Computed values

When a free-standing (001) film of 2 cation layers cut from tetragonal (P42/nmc) Hf0.5Zr0.5O2 (indexed on a 3.6 × 3.6 × 5.2 Å cell, Hf and Zr in alternate planes, in-plane lattice relaxed, with areas as cut, bare, held to its symmetry) is calculated with one-shot HSE06 on r2SCAN+rVV10 orbitals and geometries (remark: this method missed its lab check; keeps its phase only while its symmetry is held; the k-mesh can miss a band edge), the ionisation energy from the bulk band edge (mean of both faces) is 8.72 eV.
We ran HSE06 on Moᵢ in alpha-Ga₂O₃ (remark: a lower state may be missing; the guest may have taken a host atom's site; this method missed its lab check on levels) and found that its ZPL for capture of a valence-band hole (initial charge state +3) is 2.64 eV, its E_rel (h⁺ capture at q = +3) is 1.02 eV, its ⟨ħω⟩ (h⁺ capture, initial q = +3) is 73 meV, its lower limit of the Huang-Rhys parameter for hole capture at q = +3 is 14.0, its classical NMP hole-capture barrier (initial charge state +3) is 0.64 eV and its emission maximum assuming radiative hole capture by a center of charge +3 is 1.62 eV.
We ran r2SCAN ΔSCF on r2SCAN+rVV10 geometries on an N atom (in N2; bonded to N) of reacted N2O (split into N2 (on Ir) and O (on Ir)) on (2×2) phase of fcc-site O on Ir(111) at 1/4 ML coverage (adsorbed at a surface density of 0.98 × 10¹⁴ per cm²) (remark: other products may be lower) and found that its N 1s BE (vs. E_F, one-point calibration to experiment) is 399.00 eV.
We ran ωB97M-V//ωB97X-D3(BJ) on the gas-phase ion-pair formation e⁻ + GaF3(NHMe2) → GaF3⁻ + HNMe2⁺ + e⁻ (remark: not checked against measurements) and found that its 0 K thermochemical limit for the reaction is 8.16 eV.